DFT results

Crystal & Space group & Case & measured & Functional & Remark & Result \\
\hline
tetragonal Zn$_2$N & P4$_2$/mnm & - & - & DFT-r2SCAN & - & spectral reflectance at 589 nm 17.21 %; refractive index at 193 nm 1.843 \\
trigonal BTe & P$\bar{3}$m1 & - & - & HSE06+BSE & - & spectral reflectance at 589 nm 29.57 %; refractive index at 589 nm 3.384 \\
inverse perovskite Sr$_3$SnO & - & biaxial ε$_∥$ = -3%, (001) plane & - & EV93 & - & spectral reflectance at 589 nm 35.38 %; refractive index at 589 nm 3.227; optical constant k at λ = 589 nm 1.452; refractive index at 193 nm 0.966; optical constant k at λ = 193 nm 1.390 \\
tetragonal FeCo$_4$Sn$_5$ & P4/mmm & - & - & DFT-r2SCAN & - & spectral reflectance at 589 nm 52.63 % \\
monoclinic TiSn$_3$SSe$_7$ & Pm & - & - & r²SCAN+rVV10 & - & spectral reflectance at 589 nm 30.73 %; refractive index at 589 nm 3.220; optical constant k at λ = 589 nm 0.886; refractive index at 193 nm 2.003; optical constant k at λ = 193 nm 2.329 \\
tetragonal Ti$_6$InGaN$_2$ & P4/mmm & - & - & TPSS & - & spectral reflectance at 589 nm 55.67 %; refractive index at 589 nm 4.164; optical constant k at λ = 589 nm 3.302; refractive index at 193 nm 1.305; optical constant k at λ = 193 nm 2.502 \\
PdZrF6 & R-3 & at 1.5 GPa & - & DFT-r2SCAN & - & spectral reflectance at 589 nm 3.555 %; refractive index at 589 nm 1.465; optical constant k at λ = 589 nm 0.009; refractive index at 193 nm 1.395; optical constant k at λ = 193 nm 0.208 \\
cubic TaPt & Pm$\bar{3}$m & - & - & OFR2 & - & spectral reflectance at 589 nm 81.38 %; refractive index at 589 nm 0.668; optical constant k at λ = 589 nm 3.401; refractive index at 193 nm 1.901; optical constant k at λ = 193 nm 2.874 \\
As & Pm-3m & - & As (grey amorphous): refractive index = 3.35 (at 800 nm) & r²SCAN+D3(BJ) & doubtful: the k-mesh, or the interpolation on it, may be too coarse & spectral reflectance at 589 nm 91.20 %; refractive index at 589 nm 1.199; optical constant k at λ = 589 nm 7.046; refractive index at 193 nm 0.700; optical constant k at λ = 193 nm 0.656 \\
trigonal SnMo$_3$S$_2$Se$_6$ & P3m1 & - & - & rev-vdW-DF2 & - & spectral reflectance at 589 nm 44.40 %; refractive index at 589 nm 4.437; optical constant k at λ = 589 nm 1.537; refractive index at 193 nm 1.317; optical constant k at λ = 193 nm 2.024 \\
tetragonal WMn$_2$Ge & P4/mmm & (001) plane strained biaxially by +2.25%, remaining dimensions unchanged & - & WC & - & spectral reflectance at 589 nm 60.10 %; refractive index at 589 nm 3.579; optical constant k at λ = 589 nm 3.861; refractive index at 193 nm 1.462; optical constant k at λ = 193 nm 2.763 \\
tetragonal Ta$_3$Au$_5$ & P4/mmm & - & - & DFT-PBEsol & - & spectral reflectance at 589 nm 53.22 %; refractive index at 589 nm 3.677; optical constant k at λ = 589 nm 3.092; refractive index at 193 nm 1.746; optical constant k at λ = 193 nm 2.154 \\